Simulation summary

We ran the Bethe-Salpeter equation (on r2SCAN's bands) on YSc3O6 (space group Ia-3) (gap: G0W0) and found that its BSE-calculated electron–hole binding energy of the lowest-lying spin-singlet exciton is 0.577 eV, its splitting between the lowest singlet and the first non-dark singlet is 201 meV and its energy of the lowest singlet exciton relative to the lowest triplet is 29.3 meV.
When monoclinic ZnWO4 (gap: HSE06) is calculated with the Bethe-Salpeter equation (on r2SCAN's bands), the BSE-calculated electron–hole binding energy of the lowest-lying spin-singlet exciton is 0.509 eV, the first bright exciton energy above S1 is 0.000 meV, the splitting between the lowest singlet and the first non-dark singlet is 0.000 meV, the total oscillator strength of the lowest bright exciton is 0.53 per nm³, the polarization-maximized oscillator strength of the lowest bright excitonic transition is 1.6 per nm³ and the energy of the lowest singlet exciton relative to the lowest triplet is 212.5 meV.
When SrAl12O19 (space group P63/mmc) is calculated with the Bethe-Salpeter equation (on r2SCAN's bands), the BSE-calculated electron–hole binding energy of the lowest-lying spin-singlet exciton is 0.403 eV, the splitting between the lowest singlet and the first non-dark singlet is 273 meV and the first bright exciton energy above S1 is 318 meV.
We ran the Bethe-Salpeter equation (on r2SCAN's bands) on inverse spinel Mg2SnO4 (space group Imma) and found that its BSE-calculated electron–hole binding energy of the lowest-lying spin-singlet exciton is 0.439 eV, its polarization-maximized oscillator strength of the lowest bright excitonic transition is 1.4 per nm³, its total oscillator strength of the lowest bright exciton is 0.46 per nm³, its splitting between the lowest singlet and the first non-dark singlet is 65 meV and its first bright exciton energy above S1 is 65 meV.
When scheelite-type AgTcO4 is calculated with the Bethe-Salpeter equation (on r2SCAN's bands), the BSE-calculated electron–hole binding energy of the lowest-lying spin-singlet exciton is 0.470 eV, the energy of the lowest singlet exciton relative to the lowest triplet is 149.3 meV, the splitting between the lowest singlet and the first non-dark singlet is 34 meV and the first bright exciton energy above S1 is 59 meV.
When beta-SeO2 is calculated with the Bethe-Salpeter equation (on r2SCAN's bands), the BSE-calculated electron–hole binding energy of the lowest-lying spin-singlet exciton is 1.338 eV, the energy of the lowest singlet exciton relative to the lowest triplet is 522.3 meV, the polarization-maximized oscillator strength of the lowest bright excitonic transition is 10.7 per nm³, the total oscillator strength of the lowest bright exciton is 3.57 per nm³, the splitting between the lowest singlet and the first non-dark singlet is 0.000 meV and the first bright exciton energy above S1 is 0.000 meV.
We ran the Bethe-Salpeter equation (on r2SCAN's bands) on HfSnO4 (space group Cmmm) and found that its BSE-calculated electron–hole binding energy of the lowest-lying spin-singlet exciton is 0.286 eV and its splitting between the lowest singlet and the first non-dark singlet is 279 meV.
When KDySe4 (space group P4/nbm) is calculated with the Bethe-Salpeter equation (on r2SCAN's bands), the BSE-calculated electron–hole binding energy of the lowest-lying spin-singlet exciton is 0.257 eV and the splitting between the lowest singlet and the first non-dark singlet is 0.000 meV.